Within rigid-ion Morse (force field), 2H-AlCuO₂ (P6₃/mmc, hexagonal) is found to have a lowest optical phonon at the zone centre (negative if imaginary) of -83.24 cm⁻¹.
Within DFT-PBE, BiO₃Ru (R3c, rhombohedral) is found to have a lowest optical phonon at the zone centre (negative if imaginary) of 73.48 cm⁻¹.
CaO₉Ru₃Sr₂ (Cmmm, orthorhombic) was studied in SevenNet-0 (machine-learned potential), where its lowest optical phonon at the zone centre (negative if imaginary) equals -167.1 cm⁻¹.
Within WC, hexagonal CdS is found to have a lowest optical phonon at the zone centre (negative if imaginary) of 41.34 cm⁻¹.